HSE06 run on h-BN (P63/mmc), C on N's site, at the measured lattice, charge 0, spin 1/2, about D3h symmetry, nucleus: B with 3 N at 1.45 Å, 3.32 Å from the atom with the most spin, mean of 2 alike finished: ¹¹B quadrupolar coupling constant CQ = 3.72 MHz, EFG asymmetry (Vxx − Vyy)/Vzz = 0.00, local spin population from Voronoi analysis = 0.004 electrons